Computed values

tetragonal ordered Ba₀.₅Ca₀.₅O [P4/nmm, No. 129] was studied in DFT-HSE06, where its strong-absorption onset (α = 10 μm⁻¹) equals 5.532 eV, its reflectance (589 nm) equals 9.805 %, its RI at 589 nm equals 1.912, its extinction coefficient at 589 nm equals 0.000, its RI at 193 nm equals 2.502 and its extinction coefficient at 193 nm equals 0.592.
trigonal PbMn₂S₆ (lead manganese sulfide) [P-31m, No. 162] was studied in SevenNet-l3i5 (machine-learned potential) (remark: not the ground state; doubtful: it relaxed to a cell whose proportions differ from the given one's by over 8%; without LO-TO splitting), where its highest Γ-point phonon frequency equals 402 cm-1.
Within DFT (LDA), orthorhombic MoIr₂Co intermetallic [Cmcm, No. 63] (biaxial ε_∥ = +1.5%, (001) plane) is found to have an average DOS within approximately ±0.2 eV of the Fermi level of 0.901 states/eV per atom.
Within MACE-MPA-0 (machine-learned potential), orthorhombic RhNiAgRu₃ intermetallic [Amm2, No. 38] is found to have a formation enthalpy of 0.5 eV/atom.
Within revTPSS, Pt3Ge [I4/mcm] (at 3 GPa) (remark: doubtful: the average over energy may be far from the value at the Fermi level itself, and can even change the other way) is found to have an average DOS within approximately ±0.2 eV of the Fermi level of 0.254 states/eV per atom.
Within DFT-PBEsol, tetragonal MgCdZn₂Se₄ (magnesium cadmium zinc selenide) [I-42m, No. 121] is found to have a harmonic average of the effective mass of holes over crystal directions of 0.281 m0, a shear modulus (VRH average) of 20.35 GPa, an E_VRH of 54.54 GPa, a stiffness matrix element C11 of 71.50 GPa and a stiffness matrix element C12 of 48.32 GPa.
orthorhombic Al₄CO₄ [Cmc2₁, No. 36] was studied in SCAN, where its strong-absorption onset (α = 10 μm⁻¹) equals 5.653 eV, its reflectance (589 nm) equals 8.373 %, its RI at 589 nm equals 1.814, its extinction coefficient at 589 nm equals 0.000, its RI at 193 nm equals 2.275 and its extinction coefficient at 193 nm equals 0.395. Experimentally, Al4CO4 (orthorhombic) has a refractive index of 2.01 (at 589 nm, greatest principal value).
trigonal Cd₅BeS₃Se₃ [P3m1, No. 156] was studied in DFT-HSE06, where its calculated lowest direct bandgap equals 1.765 eV.